Within GGA-PBEsol, Si diffusion along the coincidence-site-lattice interface between Ru(0001) and N-terminated TiN(111) (16:13 heterointerface supercell, azimuthal angle 13.9°, misfit strain of 0.3% and 0.3% accommodated in TiN) (remark: the same calculation in r2SCAN missed its lab check; an idealized interface) is found to have a Si_Ru–V_Ru pair migration barrier along [21̄1̄0] of 2.45 eV and a Si_Ru–V_Ru pair migration barrier along [011̄0] of 2.45 eV.